First-principles data

DFT (LDA) predicts that the (0001) surface of hcp Sc (P63/mmc) (5.1 Å film) has a surface energy per unit area of 1.35 J/m².
DFT-PBEsol gives the (11-20) surface of Zn2SeTe (P3m1) (6.2 Å film) a surface energy per unit area of 0.31 J/m².
PBE+D3 gives a (110)-oriented surface of rock-salt barium selenide (Fm-3m, no. 225) (4.7 Å thick film) (remark: doubtful: it includes the strain energy of another functional's geometry) a surface energy per unit area of 0.58 J/m².
DFT-r2SCAN gives a (100)-oriented surface of orthorhombic Y2AlSi2 (Immm, no. 71) (6.1 Å thick film) (remark: doubtful: it includes the strain energy of another functional's geometry) a surface energy per unit area of 1.50 J/m².
r2SCAN+SOC gives a (111)-oriented surface of cubic AuSn2 (Fm-3m, no. 225) (3.9 Å thick film) (remark: doubtful: it includes the strain energy of another functional's geometry) a surface energy per unit area of 0.36 J/m².
MACE-MPA-0 (machine-learned potential) gives the (100) surface of MgScSe2I (I-4m2) (8.5 Å film) a surface energy per unit area of 0.29 J/m².
MACE-MPA-0 (machine-learned potential) gives a (11-20)-oriented surface of CuPt-ordered InGaSb2 (4.5 Å thick film) a surface energy per unit area of 0.34 J/m².
DFT-PBE gives the (10-10) surface of InAl2 (P-3m1) (15.9 Å film) a surface energy per unit area of 0.24 J/m².
AM05 gives a (110)-oriented surface of cubic GeNiSi (F-43m, no. 216) (4.0 Å thick film) (remark: doubtful: it includes the strain energy of another functional's geometry) a surface energy per unit area of 1.25 J/m².
DFT-r2SCAN predicts that a (100)-oriented surface of orthorhombic GaAl2P2As (Imm2, no. 44) (11.7 Å thick film) (remark: doubtful: it includes the strain energy of another functional's geometry) has a surface energy per unit area of 0.94 J/m².
DFT (LDA) gives a (010)-oriented surface of orthorhombic yttrium oxide (Y2O3) (Pbcn, no. 60) (11.6 Å thick film) (remark: doubtful: it includes the strain energy of another functional's geometry) a surface energy per unit area of 1.70 J/m². As measured, Y2O3 (cubic, Ia-3) has a mean surface energy of 1.66 J/m² (surface enthalpy).
DFT (LDA) predicts that a (11-20)-oriented surface of trigonal Nb3W2Mo (P3m1, no. 156) (9.1 Å thick film) (remark: doubtful: it includes the strain energy of another functional's geometry) has a surface energy per unit area of 2.98 J/m².